| compound | space group | system | method | remark | result |
|---|---|---|---|---|---|
| monoclinic Sr3CaHg4O8 | #6 | - | SG4 | - | average electron effective mass 0.34 m₀ |
| monoclinic MgPb2SnTe3S | #6 | - | PET-MAD-S 1.6 (machine-learned potential) | - | formation enthalpy -0.61 eV/atom |
| orthorhombic LiMnPO | #51 | - | PBEsol+DMFT | - | largest long-lived d-shell local moment in the paramagnetic state 3.111 Bohr magnetons; largest instantaneous d-shell magnetic moment 3.349 Bohr magnetons |
| monoclinic RbAu3S2 | #12 | - | EV93 | doubtful | directionally averaged hole effective mass (harmonic mean) 1.515 m₀ |
| CrCoGe | P63/mmc | - | DFT-r2SCAN | - | magnetic moment 1.12 μ_B/atom |
| tetragonal Ir3Pt2Al5 | #123 | (001)-plane biaxial strain: -2% | DFT-r2SCAN | - | volume 13.7 A^3/atom |
| orthorhombic Ir2Rh4Al3Ga3 | #47 | under uniaxial strain of +2.4% in the [100] direction, other dimensions fixed | DFT-PBEsol | doubtful: the average over energy may be far from the value at the Fermi level itself, and can even change the other way | near-Fermi-level density of states (DOS, window half-width ≈ 0.4 eV) 0.363 states/eV per atom |
| Li3AgLu4Se8 | P-3m1 | - | DFT-PBEsol | - | volume 21.7 A^3/atom |